Calculations on an ordered monolayer of the thiol C7H8S (R-SH → RS* + H*, R = benzyl, H* on a surface anion) on unmodified WO₃(001) in the monoclinic phase with BEEF-vdW on rev-vdW-DF2 geometries (remark: not checked against measurements; a small difference, which magnifies errors; at one density or more, protons moved, so the layer isn't quite the equation's product) yield a ΔE_rxn per additional molecule for a coverage change from 1.84 to 3.69 nm⁻² (exothermic if negative) of -1.1 eV. Calculations on an ordered monolayer of the amine C4H11N (R-NH2 → RNH2*, R = butyl) on bare SnO₂(110) in the rutile structure with optB88-vdW on rev-vdW-DF2 geometries (remark: not checked against measurements; sensitive to the slab's thickness; a small difference, which magnifies errors; at one density or more, not every molecule is bonded to the surface) yield a ΔE_rxn per additional molecule for a coverage change from 3.11 to 4.66 nm⁻² (exothermic if negative) of -0.7 eV. Calculations on an ordered monolayer of the phosphonic acid C12H27O3P (R-PO(OH)2 → RPO3H* + ½ H2, R = dodecyl) on pristine Pt(111) with r²SCAN+rVV10 on rev-vdW-DF2 geometries (remark: not checked against measurements; a small difference, which magnifies errors) yield a ΔE_rxn per additional molecule for a coverage change from 3.75 to 4.28 nm⁻² (exothermic if negative) of -1.4 eV.